Within r2SCAN+rVV10, Pt substituting for Nb in B-Nb2O5 [C2/c] (1 in 8) is found to have a net spin moment of the cell of 1 μB and a largest spin moment on one atom of 0.619 μB.

The (010) surface of Ba4SbBr5 [C2/m] (4.9 Å film) was studied in DFT (r2SCAN), where its surface energy equals 0.26 J/m2.

Within OFR2, Sr substituting for La (next to 8 Ag and 6 La) in La5Ag3 [P4/mmm] (1 in 20) is found to have a density of states within about 0.4 eV of the Fermi level of 1.180 states/eV per atom.

The (100) face of tetragonal Y2Ag2Sn [P4/mbm, No. 127] (d_slab = 15.2 Å) was studied in rev-vdW-DF2, where its density of states within about 0.2 eV of the Fermi level equals 0.777 states/eV per atom.

Within DFT (PBEsol), a neutral Pb vacancy (next to 2 S, 3 Se and 1 Te) in Pb6S2Se3Te [P-1] (36-atom cell, from the pure elements) is found to have a formation energy of 2.09 eV.

Within DFT (r2SCAN), a neutral H interstitial in ZrTa2NbN4 [P-6m2] (32-atom cell) is found to have a largest shift of a host atom of 0.032 Å.

Within SOGGA, Cd_{Mg} in trigonal MgYIn [P31m, No. 157] (site fraction 1/9) is found to have a density of states within about 0.4 eV of the Fermi level of 0.343 states/eV per atom.

Within rVV10, Fe substituting for Pt in ZrPtS3Te [P3m1] (1 in 4) (remark: doubtful: the moment doesn't fit the electron count, so bands are partly filled on this k-mesh) is found to have a density of states within about 0.4 eV of the Fermi level of 0.368 states/eV per atom, a spin polarisation near the Fermi level of -19.37 %, a net spin moment of the cell of 2.11 μB and a largest spin moment on one atom of 1.657 μB.

Vanadium at the chromium position in monoclinic CrPO5 [Cc, No. 9] (site fraction 1/4) was studied in WC, where its net spin moment of the cell equals 3 μB and its largest spin moment on one atom equals 0.959 μB.

orthorhombic MnPt4Zn3 [Pmmm, No. 47] was studied in DFT-LDA (remark: doubtful: it includes the strain energy of another functional's geometry), where its formation energy equals -0.43 eV/atom.

Sc substituting for Co in Co [Fm-3m] (1 in 27) was studied in DFT (PBEsol), where its substitution energy equals 0.00 eV.

Within DFT (r2SCAN), MgZn3SSe3 [P3m1] is found to have a formation energy of -1.01 eV/atom.